DFT results

## As at the Σ19 (116) symmetric tilt grain boundary about [11̄0] in bcc Mo, substituted for the most compressed Mo atom, one solute atom per 0.61 nm² of grain boundary
DFT-r2SCAN results
remark: this method missed its lab check
dopant or impurity segregation energy, bulk Mo substitutional site as zero (negative if trapped): -1.87 eV